Calculated properties

[r2SCAN+D3(BJ)] In2Ga2SSe3 in P1: calculated largest E_g near the Fermi energy = 1.054 eV, calculated HOMO-LUMO gap = 1.054 eV
[HSE] n = 2 Ruddlesden–Popper Ti2Sr3O7, substitutional P impurity at the O site (site 1 of 3), 1 in every 28 substituted: substitutional energy = 7.9 eV
[DFT-LDA] CaBi2ZrO6 in R3, Sn substituting for Bi (site 2 of 2), 1 in 8: calculated largest E_g near the Fermi energy = 1.731 eV, calculated HOMO-LUMO gap = 0.226 eV
[r²SCAN] PtSiS3 in C2/m (remark: doubtful: it includes the strain energy of another functional's geometry): E_f = -0.7 eV per atom
[HSE] beryllium hydride (BeH2) in I-42d, neutral H interstitial, 48-site supercell: calculated largest E_g near the Fermi energy = 3.268 eV, calculated HOMO-LUMO gap = 0.000 eV
[WC] AgLaSe2O8 in P-3m1: atomic volume = 16 Å³ per atom
[DFT-LDA] GaSc4C2Sb(11-20) surface in P-6m2, 8.3 Å thick film: DOS near E_F (about ±0.2 eV) = 0.401 states/eV per atom
[optPBE-vdW] SnZnNb14 in P4/mmm, neutral vacant Nb site (site 5 of 5), 32-atom simulation cell, with respect to the elemental phases (remark: doubtful: it includes the strain energy of another functional's geometry): defect formation enthalpy ΔH_f = 2.1 eV
[HSE] La3CrAlS7 in P63 (remark: doubtful): calculated largest E_g near the Fermi energy = 1.812 eV
[r²SCAN] NbPt2 in Immm, (100) surface, 5.6 Å film: electron work function = 4.7 eV
[r²SCAN] Zn3MgSeTe3 in Cm, neutral vacant Zn site (next to 4 Te), 32-site supercell: mean outward relaxation of the nearest neighbours around the defect = -0.113 Å, maximum change in position of a host atom = 0.321 Å
[GGA-PBEsol] fcc vanadium dihydride: DOS near E_F (about ±0.4 eV) = 0.487 states/eV per atom